Calculated properties

Calculations on the CdHgSeTe (112̄0) surface (P3m1) (8.8 Å film) with DFT-LDA yield a valence band maximum below the vacuum level of 5.6 eV.
With PBEsol+D3(BJ)+SOC, we obtain for the zinc blende GaAs (110) surface (4.1 Å film) a valence band maximum below the vacuum level of 5.3 eV. Measurements on it find an ionisation energy of 5.56 eV (single crystal, (110) face, cleaved surface, photoelectric yield).
Calculations on a sheet of Ge2Sb4Se3Te5 with DFT (PBEsol) (remark: doubtful) yield a valence band maximum below the vacuum level of 5.7 eV.
Calculations on the rock salt ScN (001) surface (9.0 Å film) with DFT (PBE) yield a valence band maximum below the vacuum level of 3.5 eV.
Calculations on the InGaS₃ (112̄0) surface (R3c) (12.7 Å film) with DFT (PBE) yield a valence band maximum below the vacuum level of 6.6 eV.
Calculations on a sheet of Hf2TiSnS8 (P2/m) (2 layers) with revPBE yield a valence band maximum below the vacuum level of 6.3 eV.
Calculations on a sheet of WMoSe4 (Pmmn) (2 layers) with r2SCAN+D3(BJ)-ATM yield a valence band maximum below the vacuum level of 5.3 eV.
Calculations on the ordered Sc₀.₅In₀.₅N (112̄0) surface (P3m1) (5.3 Å film) with PW91 yield a valence band maximum below the vacuum level of 4.5 eV.
Calculations on the antifluorite Li₂S (111) surface (6.6 Å film) with DFT (PBEsol) yield a valence band maximum below the vacuum level of 4.8 eV.
With r2SCAN+rVV10, we obtain for the ferroelectric orthorhombic HfO₂ (100) surface (7.8 Å film) a valence band maximum below the vacuum level of 7.5 eV.
Calculations on a sheet of GaS with DFT (PBE) yield a valence band maximum below the vacuum level of 6.2 eV.
With RPBE, we obtain for the Ca₂NI (112̄0) surface (R3̄m) (3.8 Å film) a valence band maximum below the vacuum level of 3.2 eV.
Calculations on a 2D sheet of alpha-MoTe₂ (4 layers) with HSE06@PBE yield a valence band maximum below the vacuum level of 4.9 eV. Measurements on MoTe2 (P63/mmc) find an ionisation energy of 4.9 eV ((0001) face, photoemission).
Calculations on the (001) surface of rock-salt PbTe (Fm-3m) (9.6 Å film) with vdW-DF-cx yield a valence band maximum below the vacuum level of 4.6 eV. As measured, PbTe (Fm-3m) has an ionisation energy of 4.9 eV (photoemission threshold).
Calculations on the TiO₂ (112̄0) surface (P6₂22) (12.4 Å film) with r2SCAN+D3(BJ)-ATM yield a valence band maximum below the vacuum level of 7.6 eV. Measurements on TiO2 (phase not stated) find an ionisation energy of 7.3 eV.
With DFT (PBEsol), we obtain for the PdTe₂ (001) surface (Pa3̄) (6.6 Å film) a valence band maximum below the vacuum level of 4.9 eV.
Calculations on the (001) surface of InScO3 (C2/m) (13.1 Å film) with DFT (PBE) yield a valence band maximum below the vacuum level of 6.5 eV.
With r2SCAN meta-GGA, we obtain for the ordered Hf₀.₅Ti₀.₅S₂ (010) surface (Cmmm) (12.6 Å film) a valence band maximum below the vacuum level of 6.4 eV.
With PBE0@PBE, we obtain for a film, in (110) orientation, of InP (about 8 Å thick, with N for the outermost P) a valence band maximum below the vacuum level of 5.7 eV.
With DFT (PBE), we obtain for the (010) surface of MgCd4STe4 (Cm) (4.6 Å film) a valence band maximum below the vacuum level of 5.6 eV.
Calculations on the ordered Sn₀.₂₅Si₀.₇₅ (112̄0) surface (R3m) (10.2 Å film, hydrogen-capped) with DFT-LDA yield a valence band maximum below the vacuum level of 4.7 eV.
With LDA+U, we obtain for the TiGeO₄ (010) surface (Cmmm) (6.4 Å film) a valence band maximum below the vacuum level of 8.0 eV.
With PBE+D3(BJ), we obtain for a 2D sheet of ordered GaSe₀.₈₇₅S₀.₁₂₅ (Cm) (1 layer) (remark: doubtful) a valence band maximum below the vacuum level of 5.9 eV.
Calculations on the ordered GeTe₀.₅Se₀.₅ (112̄0) surface (R3m) (4.0 Å film) with DFT (PBEsol) yield a valence band maximum below the vacuum level of 4.6 eV.